Simulation summary

With scalar-relativistic r2SCAN, we obtain for a single gas-phase pair of neutral Ti and La atoms (lowest-lying state found, classical elastic scattering, repulsive part of the interaction, vs. relative kinetic energy) (remark: not checked against measurements) a transport cross section at 100 eV of 4.47 Å², a transport cross section at 300 eV of 2.79 Å², a transport cross section at 1000 eV of 1.46 Å² and a transport cross section at 3000 eV of 0.763 Å².
With LDA, we obtain for vacancy-compensated antipolar Pbca-Hf0.5Zr0.5O2 (6.25 cation% Gd, 3.12 cation% Si, 1.56% of O sites vacant) (zero pressure, one Zr15Hf14Gd2SiO63 SQS) (remark: not checked against measurements) an energy difference from the polar Pca2_1 phase, E − E(Pca2_1) of -6.8 meV per formula unit.
With harmonic transition-state theory on RPBE//rev-vdW-DF2, we obtain for the reaction CH3CH2CH2* → CH3CHCH2* + H* on Ru(10-11) a lg(k_fwd/s⁻¹) at 200 °C of 11.3, a lg(k_fwd/s⁻¹) at 300 °C of 11.6, a lg(k_fwd/s⁻¹) at 400 °C of 11.8 and a lg(k_rev/s⁻¹) at 300 °C, site-normalised, unit coverages of 7.7.
Calculations on Co_B in c-boron nitride (defect charge -1, spin moment 3 μ_B, concentration 1·10²⁰ cm⁻³, neglecting scattering by free electrons and holes) with r2SCAN + T-matrix and Boltzmann transport (remark: this method missed its lab check on dopants that give free carriers; the defect's scattering is probably a little low; leaves out scattering by the defect's spin or reorientation) yield a lattice thermal conductivity reduction at room temperature of 57 % and a defect-induced thermal resistivity at room temperature of 1.6 m K/kW.
Calculations on a single gas-phase pair of neutral Cr and Tl atoms (lowest-energy state found, with respect to the isolated atoms) with scalar-relativistic r2SCAN (remark: not checked against measurements; lacks spin-orbit coupling, which matters here) yield an interatomic potential at 1 Å of 181.5 eV, an interatomic potential at 1.1 Å of 120.3 eV, an interatomic potential at 1.2 Å of 81.30 eV, an interatomic potential at 1.3 Å of 54.53 eV, an interatomic potential at 1.4 Å of 36.72 eV and an interatomic potential at 1.5 Å of 24.62 eV.
Calculations on Si2Cl6 adsorbed on a full inhibitor layer of (dimethylamino)trimethylsilane (bound by SiMe3(NMe2) + H* → SiC3H9* + C2H7N; 2.8 per nm²) on amorphous SiO2 surface with an OH density of 4.1 nm⁻² (lateral cell area: 1.45 nm²) with ωB97M-V//r2SCAN+rVV10 (remark: not checked against measurements; one patch of a glass that a learned potential made; the slab has a lower form) yield an adsorption energy of the intact molecule, negative when bound of -0.60 eV.
With r2SCAN, we obtain for an O atom (bonded to 2 In, 1 Ga and 1 Zn; 3.24 Å from the defect) at an O vacancy holding one H (charge +1; as H on metal; the missing O was bonded to 1 In, 1 Ga and 2 Zn; nearest metals Zn at 1.9 Å, Zn at 2.0 Å, Ga at 2.9 Å, Ga at 3.0 Å and In at 3.7 Å) in amorphous In-Ga-Zn oxide (In:Ga:Zn = 4:2:3) (remark: such values missed their lab check; a learned potential made the glass; includes a lasting rearrangement of the glass) a ¹⁷O C_Q of -3.19 MHz and a quadrupolar asymmetry parameter η_Q of 0.56.
With LDA, we obtain for Ca2ZrO4 in the Ruddlesden-Popper structure ((001) film at +2% biaxial strain, space group Pbca, the ideal Ruddlesden-Popper cell's axes a ≤ b, single domain at 0 K and fixed strain) (remark: not checked against measurements) a mean zero-frequency dielectric permittivity ε(0) of 23.3, an out-of-plane static dielectric constant of 14.0, a static dielectric constant along a of 28.0, a static relative permittivity along the b axis of 28.0 and a zero-frequency relative permittivity for E ∥ c of 14.0.